Task: estimate the DFT-LDA result for 1T-TaSe2 in P-3m1.
Answer: DOS near EF (about ±0.2 eV) 0.488 states/eV per atom and average Fermi velocity 5.727 10⁵ m/s

Q: What does r2SCAN meta-GGA give for CoNiSi₄ (100) in No. 129 (7.5 Å film)?
A: The DOS near EF (about ±0.2 eV) is 0.383 states/eV per atom.

Task: estimate the optB88-vdW result for Ge₃C (112̄0) in No. 156 (5.5 Å film) (remark: doubtful).
Answer: DOS near EF (about ±0.2 eV) 0.135 states/eV per atom

Task: estimate the r2SCAN meta-GGA result for the (100) surface of HgLiTe in Pnma (11.8 Å film) (remark: doubtful: the cells may differ in a second way, such as a distortion that only some of them made, so their differences needn't come from the stated change).
Answer: DOS near EF (about ±0.2 eV) 0.101 states/eV per atom

Task: estimate the r2SCAN meta-GGA result for δ-TiH₂ (110) in No. 225 (10.8 Å film).
Answer: DOS near EF (about ±0.2 eV) 0.498 states/eV per atom

Task: estimate the BLYP result for TiNbO₄ (100) in No. 119 (5.9 Å film).
Answer: DOS near EF (about ±0.2 eV) 0.344 states/eV per atom and max. atomic spin moment ms 0.287 Bohr magnetons

Q: What does DFT (PBE) give for NbW₂ (100) in No. 69 (4.8 Å film)?
A: The DOS near EF (about ±0.2 eV) is 1.395 states/eV per atom.

Task: estimate the DFT-LDA result for WGeSi (001) in No. 63 (9.2 Å film).
Answer: DOS near EF (about ±0.2 eV) 0.604 states/eV per atom